r2SCAN+rVV10 with HSE06 band edges predicts that a Sr3P4(110)/LiH(100) stack has a valence band offset E_v(Sr3P4) − E_v(LiH) of 1.15 eV and a conduction band offset E_c(Sr3P4) − E_c(LiH) of -1.31 eV.

r2SCAN+rVV10 with HSE06 band edges predicts that a ZnSe(110)/PbSe(100) stack has a valence band offset E_v(ZnSe) − E_v(PbSe) of -1.06 eV.